According to PBE+D3(BJ), an ultrathin sheet of rhombohedral tungsten disulfide (3-layer stack) has an average distance from each atom to its closest neighbor of 2.409 Å, a thickness between the outermost atoms of 15.28 Å and an average interlayer distance d of 6.062 Å.
At the GGA-PBEsol level, Ni4AgCuIn2 (Pm) shows an atomic volume of 13.5 Å^3/atom.
At the GGA-PBEsol level, the (100) face of TaNbN2 (Imm2) (8.7 Å thick film) shows a work function Φ of 4.84 eV.
According to GGA-PBE, a neutral S-site vacancy (VS) (site 2 of 2) in Cu3TeS3Cl (Cm) (biaxially strained by +0.5% in the (11-20) plane, cell of 32 atoms) has an average nearest-neighbor outward relaxation at the defect site of 0.379 Å and a largest atomic shift in the host crystal of 0.773 Å.
At the GGA-PBEsol level, SrZn5 (P6/mmm) shows an electronic density of states near the Fermi level (within about 0.4 eV) of 0.372 states/eV per atom.
At the GGA-PBEsol level, the (11-20) face of SrSnMoO6 (P312) (10.7 Å thick film) shows an average distance from each atom to its closest neighbor of 1.952 Å, a vertical distance between the film's topmost and bottommost nuclei of 9.953 Å and a shortest interatomic distance of 1.724 Å.
At the PW91 level, the (001) surface of W3Mo2 (C2/m) (14.9 Å film) shows an electronic density of states near the Fermi level (within about 0.2 eV) of 0.690 states/eV per atom.
According to GGA-PBE, the (11-20) face of Sn2SeTe (R-3m) (8.8 Å thick film) has a calculated bandgap energy of 0.69 eV.